Calculated properties

* orthorhombic Mn1 Os3 Ru1 (space group #51): r2SCAN formation energy per atom -0.04 eV per atom
* triclinic F7 Mn2 Mo1 (space group #2): the learned potential PET-OMATPES, at its own relaxed structure and not DFT's V (MLIP-relaxed) 13.11 Å^3/atom, formation energy ΔE$_f$ predicted by a machine-learned interatomic potential (MLIP) for its own relaxed structure -2.735 eV per atom, energy above hull after MLIP-only relaxation 58 meV per atom
* rhombohedral Al1 H6 K2 Li1 (space group #166), species: H2, start: crystal: PBE energy required to liberate one H$_2$ molecule 0.77 eV per molecule, relative mass loss Δm/m$_0$ for the first H$_2$ release step 2.56 %
* Ni4Zn3B2 (space group C2/m): r2SCAN net magnetic moment μ 0.00 Bohr magnetons per atom
* monoclinic Ac2 Mn1 O6 Pd1 (space group #14): r2SCAN+U net magnetic moment μ 0.00 Bohr magnetons per atom
* chlorargyrite (AgCl): PBE with ACBN0's U's ⟨U_p⟩ (ACBN0, most electronegative anion) 2.9 eV
* Bi2Ge2TeSe2S2 (space group P-3m1): r2SCAN+D4 formation energy per atom -0.26 eV per atom
* BiAu3I6 (space group P312): HSE06 calculated smallest direct gap 2.74 eV
* GdNb2Mo2H5 (space group I4/mmm): r2SCAN compression modulus 161 GPa
* monoclinic Cu1 Ni1 O2 (space group #12): r2SCAN+U formation energy per atom -0.93 eV per atom
* LaI3 (space group P63/m): r2SCAN crystal density 5.25 g/cm^3, decomposition energy ΔE$_d$ (compound minus competing phases) 17 meV per atom, cohesive energy 3.69 eV per atom; vs lab value: LaI3 (Cmcm): cohesive energy = 3.67 eV per atom (heats of formation); LaI3 (orthorhombic, Cmcm): density = 5.6 g/cm³ (298 K)
* orthorhombic Br3 Fe1 Tl1 (space group #71): r2SCAN crystal density 4.45 g/cm^3, cohesive energy 2.94 eV per atom
* LiBa2GaS4 (space group P21/m): r2SCAN+rVV10 V/N 24.7 Å^3/atom
* Rb2OsNbO6 (space group P63mc), element: Os: PBEsol+U+V (U and V by linear response) maximum atomic moment m$_{max}$ within PBEsol+U+V 1.25 μB
* hexagonal Ba1 Gd1 H6 Rb1 (space group #190): r2SCAN V/N 15.4 Å^3/atom
* rhombohedral Mo1 O6 W1 (space group #160): r2SCAN formation energy per atom -2.17 eV per atom